Simulation summary

Calculations on CaPd2As2 (space group I4/mmm, #139) with DFT-r2SCAN yield a width of the photon-energy interval showing hyperbolic behaviour of 0.16 eV, a C*_ab of 6, a perceptual lightness L* of 75, an a* (CIE 1976 L*a*b*) of 3, a CIE b* of 6 and a minimum plasma energy over polarizations of 4.40 eV.
With DFT-r2SCAN, we obtain for Pd6Si2P (space group P-62m) a width of the photon-energy interval showing hyperbolic behaviour of 0.00 eV, a C*_ab of 7, a perceptual lightness L* of 81, an a* (CIE 1976 L*a*b*) of -3, a CIE b* of 7 and a minimum plasma energy over polarizations of 4.02 eV.